{"formula": "trigonal KLiMnCl₆", "sg": "P312", "case": "neutral interstitial Cl (Clᵢ), supercell of 27 atoms", "xc": "optPBE-vdW", "net μ_spin per cell [μ_B]": 10, "maximum site-projected spin moment [μ_B]": 3.239}
{"formula": "cubic barium stannate", "sg": "Pm3̄m", "case": "substitutional B impurity at the Sn site (B(Sn)), 1 out of 8", "xc": "r2SCAN", "net μ_spin per cell [μ_B]": 1, "maximum site-projected spin moment [μ_B]": 0.219}
{"formula": "Cu2CoSnSe4", "sg": "I-42m", "case": "V substituting for Sn, 1 in 4", "xc": "PBEsol", "remark": "doubtful: the moment doesn't fit the electron count, so bands are partly filled on this k-mesh", "net μ_spin per cell [μ_B]": 1.143, "maximum site-projected spin moment [μ_B]": 1.817}
{"formula": "TlAlMo2O8", "sg": "P-3m1", "case": "neutral Mo vacancy, 36-atom cell", "xc": "PBEsol", "net μ_spin per cell [μ_B]": 6, "maximum site-projected spin moment [μ_B]": 1.421}
{"formula": "cotunnite hafnia", "sg": "Pnma", "case": "substitutional Mo impurity at the Hf site (Mo(Hf)), 1 out of 8", "xc": "PBEsol", "net μ_spin per cell [μ_B]": 2, "maximum site-projected spin moment [μ_B]": 1.138}
{"formula": "monoclinic NbOBrI₂", "sg": "C2", "case": "substitutional Sn impurity at the Nb site (Sn(Nb)), dopant: Sn, 16.7%", "xc": "r²SCAN+rVV10", "remark": "doubtful", "net μ_spin per cell [μ_B]": 0.236, "maximum site-projected spin moment [μ_B]": 0.035}
{"formula": "Li6PO5Cl", "sg": "F-43m", "case": "neutral Cl interstitial, 52-atom cell", "xc": "PBEsol+D3", "net μ_spin per cell [μ_B]": 1, "maximum site-projected spin moment [μ_B]": 0.377}
{"formula": "trigonal WMo₂S₃Se₃", "sg": "P3m1", "case": "substitutional Bi impurity at the Se site (Bi(Se)) (site 2 of 3), 1 out of 12", "xc": "r²SCAN+D3(BJ)", "remark": "doubtful: the moment doesn't fit the electron count, so bands are partly filled on this k-mesh", "net μ_spin per cell [μ_B]": 0.752, "maximum site-projected spin moment [μ_B]": 0.108}